First-principles data

Q: What does vdW-DF-cx give for Ni3S in Cmcm (on the lattice of Pd3S)?
A: The DOS near E_F (about ±0.2 eV) is 1.736 states/eV per atom.

Q: What does DFT-r2SCAN give for Sr2ZnCuAs2 in No. 187?
A: The DOS near E_F (about ±0.2 eV) is 0.412 states/eV per atom, the directionally averaged bare plasma frequency is 2.700 eV, the Drude ħω_p (ab-plane component) is 3.271 eV, the Drude plasma frequency for light polarized along c is 0.686 eV, the ρ_0λ averaged over transport directions is 28.57 10⁻¹⁶ Ω m² and the ρλ perpendicular to the c-axis is 19.52 10⁻¹⁶ Ω m².

Q: What does HSE12s give for δ-AuSn in No. 194?
A: The DOS near E_F (about ±0.2 eV) is 0.307 states/eV per atom and the Fermi velocity averaged over the Fermi surface is 12.63 10⁵ m/s.

Q: What does DFT (LDA) give for PdSnS2 in No. 166 (lattice parameters set to PdSnSe2 values)?
A: The DOS near E_F (about ±0.2 eV) is 0.719 states/eV per atom and the Fermi velocity averaged over the Fermi surface is 5.500 10⁵ m/s.

Q: What does HSE03 give for YZn2Si2 in No. 12?
A: The DOS near E_F (about ±0.2 eV) is 0.298 states/eV per atom.

Task: estimate the DFT-r2SCAN result for TiNbSnC in No. 186 (lattice parameters set to TiNbGaC values).
Answer: DOS near E_F (about ±0.2 eV) 0.457 states/eV per atom

Task: estimate the DFT-HSE06 result for Ru2ZnAl3 in No. 65 (lattice parameters set to Ru2AuAl3 values).
Answer: DOS near E_F (about ±0.2 eV) 0.264 states/eV per atom

Q: What does optB88-vdW give for GaAl3N2As2 in No. 156?
A: The DOS near E_F (about ±0.2 eV) is 0.083 states/eV per atom.

Q: What does DFT-r2SCAN give for SrPtCu in No. 187?
A: The DOS near E_F (about ±0.2 eV) is 0.353 states/eV per atom, the Fermi velocity averaged over the Fermi surface is 7.135 10⁵ m/s, the directionally averaged bare plasma frequency is 4.686 eV, the Drude ħω_p (ab-plane component) is 5.212 eV, the Drude plasma frequency for light polarized along c is 3.395 eV and the ρ_0λ averaged over transport directions is 16.88 10⁻¹⁶ Ω m².

Q: What does r²SCAN-L give for VSiC2 in R3m (on the lattice of MoSiC2)?
A: The DOS near E_F (about ±0.2 eV) is 0.582 states/eV per atom and the Fermi velocity averaged over the Fermi surface is 2.205 10⁵ m/s.

Q: What does PBEsol+SOC give for MnFe2Al in Fm-3m (on the lattice of MnFe2Ga)?
A: The DOS near E_F (about ±0.2 eV) is 1.761 states/eV per atom, the largest single-site spin moment (m_max) is 1.868 μB and the largest single-atom μ_orb (magnitude) is 0.067 μB.

Q: What does r²SCAN+SOC give for Au3SeF2 in Immm?
A: The DOS near E_F (about ±0.2 eV) is 0.212 states/eV per atom.

Q: What does HSE12 give for Cu3Au-type Ni3Sn (+3% equibiaxial strain in (001), other strain components zero)?
A: The DOS near E_F (about ±0.2 eV) is 0.284 states/eV per atom, the Fermi velocity averaged over the Fermi surface is 2.930 10⁵ m/s, the energy relative to the unstrained structure is 25.72 meV atom⁻¹ and the direction-averaged in-plane stress σ_ip (positive for tension) is 10.31 GPa.

Q: What does DFT-PBEsol give for YGa2Si2 in No. 164?
A: The DOS near E_F (about ±0.2 eV) is 0.283 states/eV per atom, the isotropic shear modulus μ (Hill approximation) is 40.56 GPa, the polycrystalline Young's modulus (Hill) is 104.3 GPa, the C11 is 132.6 GPa, the C12 is 64.47 GPa and the C13 is 56.20 GPa.

Q: What does DFT-HSE06 give for Rh2Sn3Pb in No. 42 (12 GPa)?
A: The DOS near E_F (about ±0.2 eV) is 0.284 states/eV per atom.

Q: What does r²SCAN+SOC give for YAu2Ge2 in No. 139 (3 GPa)?
A: The DOS near E_F (about ±0.2 eV) is 0.237 states/eV per atom.